## the gas-phase reaction MoO2Br2 + Si(OH)2(OSiH3)2 → MoO2(OSi(OH)(OSiH3)2)Br + HBr, second reactant: a molecular model of a geminal silanol; surface modeled: silica
PW6B95-D3(BJ)//ωB97X-D3(BJ) results
remark: not checked against measurements; another of the model's groups binds in the highest saddle, which may lie too low
H(TS) − H(separated reactants) at 298 K on the singlet (S = 0) surface: 25.4 kJ/mol

## gas-phase abstraction Mo(PhEt)2 + H → Mo(cyclo[C(CH2CH2)CHCHCHCHCH])(PhEt) + H2, PhEt: ethylbenzene
PW6B95-D3(BJ)//ωB97X-D3(BJ) results
remark: the same calculation in ωB97M-V missed its lab check on activation energies
activation enthalpy at 298 K relative to the separated reactants on the doublet surface: 33.3 kJ/mol

## gas-phase reaction GaH2(NCO) → GaH + HNCO
ωB97M-V//PBE0-D3(BJ) results
remark: not checked against measurements
single-step enthalpy barrier at 298 K: 249.9 kJ/mol
single-step Gibbs free energy barrier at 298 K and 1 bar: 247 kJ/mol
single-step Gibbs free energy barrier at 500 K and 1 bar: 246 kJ/mol
single-step Gibbs free energy barrier at 700 K and 1 bar: 244 kJ/mol

## the gas-phase protolysis IrCp(CO)2 + HCl → IrCl(CO)2 + CpH
PW6B95-D3(BJ)//ωB97X-D3(BJ) results
remark: the same calculation in ωB97M-V missed its lab check on activation energies; a lower saddle may exist
H(TS) − H(separated reactants) at 298 K on the singlet (S = 0) surface: 130.6 kJ/mol

## the gas-phase reaction SeCl2 + NH3 → SeCl(NH2) + HCl
ωB97M(2)//PBE0-D3(BJ) results
remark: not checked against measurements; the barrier from the reactants' complex may be much higher
apparent enthalpy barrier of the single step at 298 K, relative to infinitely separated reactants: 12.1 kJ/mol

## gas-phase reaction SiMe(OMe)3 + NH3 → SiMe(NH2)(OMe)2 + MeOH
r²SCAN-D4//PBE0-D3(BJ) results
remark: not checked against measurements; the barrier from the reactants' complex may be much higher
apparent enthalpy barrier of the single step at 298 K, relative to infinitely separated reactants: 111.5 kJ/mol

## bimolecular gas-phase exchange NbCl5 + SiH2Cl2 → NbHCl4 + SiHCl3
CCSD(T)//ωB97X-D3(BJ) results
remark: not checked against measurements; its basis overbinds saddles with such heavy atoms, so the barrier is probably too low
H(TS) − H(separated reactants) at 298 K on the singlet (S = 0) surface: 64.5 kJ/mol

## gas-phase abstraction pathway from GeCl4 + SiH3 to GeCl3 + SiH3Cl
PW6B95-D3(BJ)//ωB97X-D3(BJ) results
remark: the same calculation in ωB97M-V missed its lab check on activation energies
activation enthalpy at 298 K relative to the separated reactants on the doublet surface: 8.4 kJ/mol

## gas-phase reaction CoCp(cod) + H2 → CoH(cod) + CpH, cod: 1,5-cyclooctadiene
ωB97M-V//PBE0-D3(BJ) results
remark: not checked against measurements; spin-contaminated; the products need a change of spin; oxidative addition wasn't searched
apparent enthalpy barrier of the single step at 298 K, relative to infinitely separated reactants: 232.9 kJ/mol
activation Gibbs energy ΔG‡ at 298 K and 1 bar for a single step, with separated reactants as the zero of energy: 264 kJ/mol
activation Gibbs energy ΔG‡ at 500 K and 1 bar for a single step, with separated reactants as the zero of energy: 287 kJ/mol
activation Gibbs energy ΔG‡ at 700 K and 1 bar for a single step, with separated reactants as the zero of energy: 310 kJ/mol

## gas-phase reaction Ru(C2H5)Cp(CO) + SiF(OH)(OSiH3)2 → RuH(OSiF(OSiH3)2)(C2H5)Cp(CO), second reactant: a molecular model of a silanol beside a fluoride; surface modeled: silica
r²SCAN-D4//ωB97X-D3(BJ) results
remark: not checked against measurements
H(TS) − H(separated reactants) at 298 K on the singlet (S = 0) surface: 41.2 kJ/mol

## gas-phase reaction Ge(OEt)2 → Ge(OH)(OEt) + C2H4
PBE0-D3(BJ) results
remark: not checked against measurements
single-step enthalpy barrier at 298 K: 259.2 kJ/mol
activation entropy ΔS‡ at T = 298 K and p = 1 bar for a single step: 2 J/(mol K)

## the gas-phase reaction Ir(EtCp)(CO)2 + NH3 → Ir(NH2)(CO)2 + EtCpH
ωB97M(2)//PBE0-D3(BJ) results
remark: not checked against measurements; the saddle lies below the separated products; the barrier from the reactants' complex may be much higher
apparent enthalpy barrier of the single step at 298 K, relative to infinitely separated reactants: 128.7 kJ/mol

## bimolecular gas-phase exchange AlH(CH3)2 + BCl3 → AlH(CH3)Cl + BCl2CH3
PW6B95-D3(BJ)//ωB97X-D3(BJ) results
remark: not checked against measurements
H(TS) − H(separated reactants) at 298 K on the singlet (S = 0) surface: 0.0 kJ/mol

## gas-phase reaction VCl4 + NH3 → VCl3(NH2) + HCl
PBE0-D3(BJ) results
remark: not checked against measurements; the barrier from the reactants' complex may be much higher
apparent enthalpy barrier of the single step at 298 K, relative to infinitely separated reactants: 57.6 kJ/mol
ΔS_act at 298 K, 1 bar (one step, reactants at infinite separation): -137 J/(mol K)

## gas-phase reaction Rh(MeCp)(C2H4)2 + H2 → RhH(C2H4)2 + MeCpH
ωB97M(2)//PBE0-D3(BJ) results
remark: not checked against measurements; the saddle lies below the separated products; oxidative addition wasn't searched
apparent enthalpy barrier of the single step at 298 K, relative to infinitely separated reactants: 184.3 kJ/mol

## gas-phase reaction Ni(tmeda)Cl2 → Ni(CH3N(CH2)CH2CH2N(CH3)CH3)Cl + HCl, tmeda: tetramethylethylenediamine
rev-vdW-DF2//PBE0-D3(BJ) results
remark: the same calculation in ωB97M-V missed its lab check on main-group barriers; the saddle lies below the separated products; a bond opens before this saddle, over an unknown barrier
single-step activation enthalpy at 298 K: 155.5 kJ/mol

## gas-phase silyl group transfer between InCl3 and SiHCl3 producing In(SiCl3)Cl2 and HCl
PBE0-D3(BJ)//ωB97X-D3(BJ) results
remark: not checked against measurements
H(TS) − H(separated reactants) at 298 K on the singlet (S = 0) surface: 127.5 kJ/mol

## gas-phase reaction AlMe2(NEt2) → AlMe2(NHEt) + C2H4
ωB97M(2)//PBE0-D3(BJ) results
remark: not checked against measurements
single-step enthalpy barrier at 298 K: 293.2 kJ/mol

## gas-phase reaction BCl3 + N2H4 → BCl2NHNH2 + HCl
ωB97M-V//ωB97X-D3(BJ) results
remark: this method missed its lab check on activation energies
H(TS) − H(separated reactants) at 298 K on the singlet (S = 0) surface: 1.6 kJ/mol

## gas-phase reaction HfCl4 + Si(NH2)(OSiH3)3 → Hf(NH2)Cl3 + SiCl(OSiH3)3, second reactant: a molecular model of an amino group on oxide; surface modeled: silicon oxynitride
PW6B95-D3(BJ)//ωB97X-D3(BJ) results
remark: not checked against measurements; the saddle lies below the separated products; another of the model's groups binds in the highest saddle, which may lie too low
H(TS) − H(separated reactants) at 298 K on the singlet (S = 0) surface: -12.0 kJ/mol

## gas-phase reaction Ni(MeCp)2 + HF → Ni(MeCp)F + MeCpH
r²SCAN-D4//PBE0-D3(BJ) results
remark: not checked against measurements; the saddle lies below the separated products; the barrier from the reactants' complex may be much higher
apparent enthalpy barrier of the single step at 298 K, relative to infinitely separated reactants: 38.3 kJ/mol

## the gas-phase reaction Ni(MeCp)2 + NH3 → Ni(MeCp)(NH2) + MeCpH
PBE0-D3(BJ) results
remark: not checked against measurements; the barrier from the reactants' complex may be much higher
apparent enthalpy barrier of the single step at 298 K, relative to infinitely separated reactants: 119.9 kJ/mol
ΔS_act at 298 K, 1 bar (one step, reactants at infinite separation): -152 J/(mol K)

## gas-phase reaction AlHCl2 → AlCl + HCl
ωB97M(2)//PBE0-D3(BJ) results
remark: the same calculation in ωB97M-V missed its lab check on main-group barriers
single-step activation enthalpy at 298 K: 296.1 kJ/mol

## the gas-phase reaction Al(CH3)2F → Al(CH2)F + CH4
ωB97M(2)//PBE0-D3(BJ) results
remark: the same calculation in ωB97M-V missed its lab check on main-group barriers
single-step activation enthalpy at 298 K: 345.8 kJ/mol